Computed values

* hydroxylated α-cristobalite SiO2(101) (single silanols, 4.9 OH/nm²), band of the antisymmetric C-H stretch of CH3 bonded to C (2 modes per cell) at the reacting site after the step O-H* + Ru(EtCp)(dmpd) → O-Ru(EtCp)* + Hdmpd (dmpd = 2,4-dimethylpentadienyl), lateral cell size 1.6 nm²: rev-vdW-DF2 (remark: the product may have lower forms) bond length averaged over the stretching bonds 1.102 Å
* otherwise H-covered Si(001)-2×1, band of the Ge-H stretch of GeH bonded to Cl and two Si (one mode per cell) at the reacting site before the step Cl* + H* → HCl(g) (with one atom from each of two neighbouring top atoms that aren't dimerised (GeH-Cl and GeH-H); each site atom also has an outer H), 2.4 nm² cell: rev-vdW-DF2 bond length averaged over the stretching bonds 1.557 Å